First-principles data

compound	symmetry	functional	result	experiment
BaP2Si	I-42d, #122	hybrid DFT (HSE06)	theoretical minimum vertical gap between the valence and conduction bands 1.51 eV; theoretical band-gap energy (incl. SOC) 1.51 eV	-
ZnAl2GeN4	Pmn21	hybrid DFT (HSE06)	frequency of the most intense Raman mode above 50 cm⁻¹ calculated with HSE06 774 cm^-1; HSE06-calculated scattering efficiency S of the strongest Raman band above 50 cm⁻¹ 35.0 10⁻⁹ per cm and steradian; total Raman scattering efficiency above 50 cm⁻¹ (HSE06, LO modes excluded) 165.5 10⁻⁹ per cm and steradian; integrated intensity of the strongest Raman mode normalized to the total spectral area, calculated with HSE06 21 %; highest Γ-point phonon frequency without LO–TO splitting (HSE06) 808 cm^-1	-
Li2MgSi	P-43m, #215	DFT (r2SCAN)	atomic volume 15.9 Å³ per atom	-
rock-salt niobium(IV) carbide(100) slab	-	DFT (PBEsol)	surface formation energy 1.70 J m-2	NbC (Fm-3m): mean surface energy = 2.35 J/m²
CuGa2AsSe2	I-4m2	hybrid DFT (HSE06)	theoretical minimum vertical gap between the valence and conduction bands 0.88 eV; theoretical band-gap energy (incl. SOC) 0.80 eV	-
GaLaSe2	Cmcm, #63	HSE06+D3	magnetic moment per atom 0.00 μB per atom	-
M-YTaO4	C2/c	DFT (r2SCAN)	ε_s 18.7	-
CaVF5	C2/c	DFT (r2SCAN)	Wulff shape elongation 1.02; equilibrium morphology flatness 1.25; fraction of the Wulff shape covered by the predominant {hkl} family 47 %; mean specific surface energy of the Wulff polyhedron 0.599 J m-2; 5 nm particle formation energy -3.622 eV atom⁻¹; sphericity of the Wulff shape 0.89	-